First-principles data

r²SCAN predicts that substitutional selenium in C in Fd-3m, no. 227 (uncharged) has a Se displacement from the ideal lattice site of 0.26 Å.